Calculated properties

formula; case; theory; remark; initial-state chemical shift of the O 1s binding energy from its mean in the defect-free film [eV]; change in the atom's initial-state O 1s binding energy on introducing the defect [eV]
amorphous Ga-Zn mixed oxide with a molar Ga-to-Zn ratio of 1:1; "O atom (bonded to 4 Zn; 3.97 Å from the defect) at interstitial H (charge -1; as H on metal; nearest metals Zn at 1.7 Å, Zn at 1.8 Å, Ga at 3.0 Å, Ga at 3.1 Å and Ga at 3.1 Å)"; DFT (r2SCAN); "not checked against measurements; a learned potential made the glass; usually not the lowest form at this charge; without the cell's charged background, about 0.2 eV higher per unit of positive charge; with the core hole its sign may differ"; 0.17; -0.27
amorphous In-Ga-Zn oxide (In:Ga:Zn = 3:2:1); "O atom (bonded to 2 In and 1 Ga; 3.40 Å from the defect) at interstitial H (charge -1; as a hydroxyl; nearest metals Ga at 2.3 Å, Ga at 2.6 Å, Zn at 2.6 Å, Ga at 2.7 Å and In at 2.9 Å)"; DFT (r2SCAN); "not checked against measurements; a learned potential made the glass; it may ionize in a larger cell; metals trap two of the electrons, and in HSE06 such forms are almost never as stable as charge +1; without the cell's charged background, about 0.2 eV higher per unit of positive charge; with the core hole its sign may differ"; -0.33; -0.15
amorphous Ga-Zn oxide (Ga:Zn = 5:1); "O atom (bonded to 2 Ga and 2 Zn; 3.75 Å from the defect) at an O vacancy with one H 2.4 Å away (charge -1; as H on metal; the missing O was bonded to 3 Ga; the metals nearest to the vacant site are Ga at 1.5 Å, Ga at 1.7 Å, Ga at 2.1 Å, Ga at 3.1 Å and Zn at 3.4 Å)"; DFT (r2SCAN); "not checked against measurements; a learned potential made the glass; metals trap two of the electrons; without the cell's charged background, about 0.2 eV higher per unit of positive charge; with the core hole its sign may differ"; 0.33; -0.07
In-Ga-Zn oxide (amorphous, 1:4:1 metal atomic ratio); "O atom (bonded to 2 Ga and 1 Zn; 3.28 Å from the defect) at an O vacancy (charge +2; the missing O was bonded to 2 Ga and 1 Zn; nearest metals Zn at 2.0 Å, Ga at 2.4 Å, Ga at 3.0 Å, Zn at 3.5 Å and In at 3.6 Å)"; DFT (r2SCAN); "not checked against measurements; a learned potential made the glass; without the cell's charged background, about 0.2 eV higher per unit of positive charge; with the core hole its sign may differ"; 0.41; 0.33
amorphous In-Zn mixed oxide with a molar In-to-Zn ratio of 2:1; "O atom (bonded to 3 In and 1 Zn; 3.82 Å from the defect) at an O vacancy (charge +2; the missing O was bonded to 3 In and 1 Zn; nearest metals In at 2.3 Å, In at 2.5 Å, In at 2.6 Å, In at 2.8 Å and Zn at 2.9 Å)"; DFT (r2SCAN); "not checked against measurements; a learned potential made the glass; includes a lasting rearrangement of the glass; without the cell's charged background, about 0.2 eV higher per unit of positive charge; with the core hole its sign may differ"; -0.25; 0.01
amorphous In-Ga oxide (In:Ga = 2:1); "O atom (bonded to 4 In; 3.12 Å from the defect) at an O vacancy holding two H (charge 0; as two H on metals; the missing O was bonded to 2 In and 2 Ga; nearest metals In at 1.9 Å, Ga at 2.1 Å, In at 2.1 Å, Ga at 2.9 Å and Ga at 3.4 Å)"; DFT (r2SCAN); "not checked against measurements; a learned potential made the glass; includes a lasting rearrangement of the glass; with the core hole its sign may differ"; -0.27; -0.17
Ga2O3 (amorphous); "O atom (bonded to 3 Ga; 3.19 Å from the defect) (the lower in shift of 2 such) at interstitial H (charge -1; as a hydroxyl; nearest metals Ga at 2.4 Å, Ga at 2.5 Å, Ga at 2.6 Å, Ga at 2.6 Å and Ga at 2.9 Å)"; DFT (r2SCAN); "not checked against measurements; a learned potential made the glass; metals trap two of the electrons; includes a lasting rearrangement of the glass; without the cell's charged background, about 0.2 eV higher per unit of positive charge; with the core hole its sign may differ"; -0.55; -0.92
amorphous In-Ga-Zn oxide (In:Ga:Zn = 1:2:1); "O atom (bonded to 3 Ga and 1 Zn; 2.91 Å from the defect) at interstitial H (charge -1; as H on metal; nearest metals Ga at 1.5 Å, Ga at 2.6 Å, Ga at 2.8 Å, Ga at 3.4 Å and Zn at 3.4 Å)"; DFT (r2SCAN); "not checked against measurements; a learned potential made the glass; usually not the lowest form at this charge; includes a lasting rearrangement of the glass; without the cell's charged background, about 0.2 eV higher per unit of positive charge; with the core hole its sign may differ"; 0.34; 0.01